Formula & Space group & Case & Functional & Local magnetic moment on Bi [μB] & Relaxation volume [Å^3] & d$_{min}$(Bi-Ti) [Å] \\
\hline
dititanium nitride & P4$_{2}$/mnm, tetragonal & $\mathrm{Bi_{N}}$ & DFT (r2SCAN) & 0 & 32.8 & 2.43 \\